Simulation summary

According to r2SCAN, LaPd2GeSi in I4mm has a NN Ge–Si separation of 2.47 angstrom, a NN Pd–Si separation of 2.47 angstrom and a NN La–Pd separation of 3.28 angstrom.
According to r2SCAN, Ca3AuAl3Si2 in P-62m, #189 has a NN Al–Si separation of 2.69 angstrom, a NN Au–Al separation of 2.76 angstrom and a NN Ca–Au separation of 2.96 angstrom.
At the r2SCAN+U level, Ca2LaCu2GaO7 in Ima2 shows a NN Ga–O separation of 1.81 angstrom, a NN Cu–O separation of 1.94 angstrom, a NN Ca–O separation of 2.29 angstrom and a NN La–O separation of 2.45 angstrom.
At the r2SCAN level, Ba8Cr3N8 in C2/m, #12 shows a NN Cr–N separation of 1.70 angstrom and a NN Ba–N separation of 2.67 angstrom.
According to r2SCAN, NaIn(PO4)F in C2/c, #15 has a NN P–O separation of 1.54 angstrom, a NN In–F separation of 2.09 angstrom and a NN Na–F separation of 2.16 angstrom.
According to r2SCAN+U, KCr(C2O4)2·2H2O in C2/m, #12 has a NN H–O separation of 0.99 angstrom, a NN C–O separation of 1.22 angstrom, a NN Cr–O separation of 1.97 angstrom and a NN K–O separation of 2.91 angstrom.
According to r2SCAN, BaPm2PdO5 in P4/mbm has a NN Pd–O separation of 2.00 angstrom, a NN Pm–O separation of 2.30 angstrom and a NN Ba–O separation of 2.95 angstrom.
According to r2SCAN, La5Ni2Si in I4/mcm, #140 has a shortest Ni–Ni bond length of 2.74 angstrom, a NN La–Ni separation of 2.96 angstrom and a NN La–Si separation of 3.31 angstrom.
According to r2SCAN, Ca2Au3In4 in Pnma, #62 has a NN Au–In separation of 2.74 angstrom and a NN Ca–Au separation of 3.01 angstrom.
At the r2SCAN level, Eu(BF4)Cl in Pmn21, #31 shows a NN B–F separation of 1.39 angstrom, a NN Eu–F separation of 2.53 angstrom and a NN Eu–Cl separation of 2.97 angstrom.
At the r2SCAN+U level, AgPbPuO5 in C2/c, #15 shows a NN Pu–O separation of 1.81 angstrom, a NN Ag–O separation of 2.14 angstrom and a NN Pb–O separation of 2.36 angstrom.
According to r2SCAN, Ba2Mg6Al3 in P-62m, #189 has a NN Mg–Al separation of 2.81 angstrom and a NN Ba–Mg separation of 3.64 angstrom.
According to r2SCAN+rVV10, Ra4IrI4 in C2/m, #12 has a NN Ra–Ir separation of 3.03 angstrom and a NN Ra–I separation of 3.57 angstrom.
According to r2SCAN, ordered Ga0.5Al0.5 in P-1, #2 has a NN Ga–Al separation of 2.80 angstrom.
According to r2SCAN, Ru2PdAl3 in Cmmm, #65 has a NN Ru–Al separation of 2.55 angstrom and a NN Pd–Al separation of 2.59 angstrom.
According to r2SCAN, Li2Pb3PaS6 in C2/m, #12 has a NN Li–S separation of 2.71 angstrom, a NN Pa–S separation of 2.74 angstrom and a NN Pb–S separation of 2.89 angstrom.
At the r2SCAN level, Ag6BrF7 in R3, #146 shows a NN Ag–F separation of 2.18 angstrom and a NN Ag–Br separation of 2.65 angstrom.
According to r2SCAN, BaCeCrN4 in P21/m, #11 has a NN Cr–N separation of 1.69 angstrom, a NN Ce–N separation of 2.36 angstrom and a NN Ba–N separation of 2.80 angstrom.
According to r2SCAN, Ba2(O2)F2 in C2/m, #12 has a shortest O–O bond length of 1.48 angstrom and a NN Ba–F separation of 2.64 angstrom.
According to r2SCAN+rVV10, C13H11FeNO in P-1, #2 has a NN H–C separation of 1.08 angstrom, a NN N–C separation of 1.16 angstrom, a NN C–O separation of 1.23 angstrom, a shortest C–C bond length of 1.41 angstrom and a NN Fe–C separation of 2.01 angstrom.
According to r2SCAN, TiPd2Pt in Cmcm, #63 has a NN Ti–Pt separation of 2.72 angstrom and a shortest Pd–Pd bond length of 2.73 angstrom.
At the r2SCAN level, V3Ru2 in P4/mmm shows a shortest V–V bond length of 2.55 angstrom and a NN V–Ru separation of 2.58 angstrom.
At the r2SCAN level, Ba2HfOS3 in Immm, #71 shows a NN Hf–O separation of 2.07 angstrom, a NN Hf–S separation of 2.52 angstrom and a NN Ba–S separation of 3.15 angstrom.
At the r2SCAN level, Pd12Au3In in P4/mmm, #123 shows a NN Pd–Au separation of 2.80 angstrom, a shortest Pd–Pd bond length of 2.80 angstrom and a NN Pd–In separation of 2.81 angstrom.
At the r2SCAN level, Ni3Ir in R-3m shows a shortest Ni–Ni bond length of 2.46 angstrom and a shortest Ir–Ir bond length of 2.59 angstrom.
At the r2SCAN level, Sr2Pd4AgGa3 in P-4m2, #115 shows a NN Pd–Ga separation of 2.48 angstrom, a NN Pd–Ag separation of 2.67 angstrom and a NN Sr–Pd separation of 3.32 angstrom.
At the r2SCAN+U level, K3Ba2NpO6 in C2/m shows a NN Np–O separation of 2.17 angstrom, a NN Ba–O separation of 2.68 angstrom and a NN K–O separation of 2.71 angstrom.
At the r2SCAN+rVV10 level, Pb2AuBr6 in P21/c, #14 shows a NN Au–Br separation of 2.56 angstrom and a NN Pb–Br separation of 2.91 angstrom.
At the r2SCAN level, Ca4PdGa3 in Pmm2, #25 shows a NN Pd–Ga separation of 2.52 angstrom, a shortest Ga–Ga bond length of 2.65 angstrom, a NN Ca–Pd separation of 3.05 angstrom and a NN Ca–Ga separation of 3.09 angstrom.
At the r2SCAN level, Rb2Ti(IO3)6 in R-3, #148 shows a NN I–O separation of 1.80 angstrom, a NN Ti–O separation of 1.95 angstrom and a NN Rb–O separation of 2.95 angstrom.
At the r2SCAN+U level, BiMnTeO6 in P21/c, #14 shows a NN Mn–O separation of 1.90 angstrom, a NN Te–O separation of 1.91 angstrom and a NN Bi–O separation of 2.24 angstrom.
At the r2SCAN level, ScAuPb in F-43m shows a NN Au–Pb separation of 2.85 angstrom and a NN Sc–Au separation of 2.85 angstrom.